{"formula": "PdAu2Sn2", "sg": "C2/c", "xc": "r2SCAN meta-GGA", "unscreened Drude plasma energy [eV]": 5.48, "lowest of the three principal unscreened plasma energies [eV]": 4.83, "lowest plasmon energy [eV]": 12.13, "−ε1/ε2 at 633 nm": 0.59, "solar absorptance of an opaque sample [%]": 28, "VLT (10 nm film) [%]": 18}
{"formula": "Mo2 Nb3 Ru1", "sg": "Cmmm, #65", "xc": "r2SCAN meta-GGA", "unscreened Drude plasma energy [eV]": 5.31, "lowest of the three principal unscreened plasma energies [eV]": 5.25, "lowest plasmon energy [eV]": 10.82, "−ε1/ε2 at 633 nm": 0.19, "solar absorptance of an opaque sample [%]": 35, "VLT (10 nm film) [%]": 14}
{"formula": "Ca2 O6 Sn1 V1", "sg": "P21/c, #14", "xc": "HSE06 hybrid DFT", "magnitude of the largest V magnetic moment within atomic spheres [μ_B]": 0.80}
{"formula": "C8H9NOS", "sg": "P-1, #2", "xc": "r²SCAN+rVV10 shifted to the HSE06 gap", "long-wavelength limit of the optical refractive index n∞": 1.81, "electronic contribution to the dielectric constant": 3.28, "refractive index at 589 nm": 1.86, "Δn (long-wavelength limit)": 0.381, "birefringence at 589 nm": 0.439, "constringence": 22}